Simulation summary

the gas-phase reaction PI3 + NH3 → PI2(NH2) + HI; r2SCAN-D4//PBE0-D3(BJ) (remark: not checked against measurements); reaction enthalpy at 298 K: 19.2 kJ mol⁻¹
the gas-phase reaction AlCl2(NMe2) → AlHCl2 + MeN=CH2; ωB97M-V//PBE0-D3(BJ) (remark: not checked against measurements); reaction enthalpy at 298 K: 183.6 kJ mol⁻¹; reaction Gibbs energy, ΔrG, at T = 298 K and p = 1 bar: 133 kJ mol⁻¹; reaction Gibbs energy, ΔrG, at T = 500 K and p = 1 bar: 97 kJ mol⁻¹; reaction Gibbs energy, ΔrG, at T = 700 K and p = 1 bar: 62 kJ mol⁻¹
the gas-phase reaction H2 → 2 H; rev-vdW-DF2//PBE0-D3(BJ) (remark: not checked against measurements); reaction enthalpy at 298 K: 446.3 kJ mol⁻¹
the gas-phase reaction Ge(NEtMe)4 → GeH(NEtMe)3 + MeN=CHMe; r2SCAN-D4//PBE0-D3(BJ) (remark: not checked against measurements); reaction enthalpy at 298 K: 97.7 kJ mol⁻¹
gas-phase reaction Al(CH3CH(CH2)CH3)2(CH3) → Al(CH3CH(CH2)CH3)(CH3)2 + CH3CHCH2; ωB97M(2)//PBE0-D3(BJ) (remark: not checked against measurements); reaction enthalpy at 298 K: 80.2 kJ mol⁻¹
gas-phase reaction Sb(OMe)3 + H2O → Sb(OH)(OMe)2 + MeOH; ωB97M(2)//PBE0-D3(BJ) (remark: not checked against measurements); reaction enthalpy at 298 K: 0.5 kJ mol⁻¹
the gas-phase reaction Al(N(CH3)2)(C2H5)2 → AlH(C2H5)2 + CH3NCH2; ωB97M(2)//PBE0-D3(BJ) (remark: not checked against measurements); reaction enthalpy at 298 K: 185.8 kJ mol⁻¹
gas-phase reaction SiMe3Cl + HF → SiMe2FCl + CH4; ωB97M(2)//PBE0-D3(BJ); reaction enthalpy at 298 K: -144.8 kJ mol⁻¹